compound; space group; case; theory; calculated band gap [eV]
trigonal Ga₂AlAs₂Sb; P3m1; -; PBEsol0; 0.98
CaGa2SiPN3; Cm; -; r2SCAN+D4; 1.51
orthorhombic RhGeO₄; Cmmm; -1% [010] uniaxial strain; HSE; 0.00
tetragonal ZnBeGe₂As₄; I4̄; +1% [110] uniaxial strain; MN12-SX; 0.95